First-principles data

With vdW-DF2, we obtain for the (010) surface of Tl4SSe [C2/m] (8.7 Å film) an ionization energy of 4.30 eV.

Calculations on trigonal ZrNb2CN2 [P-3m1, no. 164] with r2SCAN yield a N(E) within ~0.2 eV of EF of 0.386 states/eV per atom.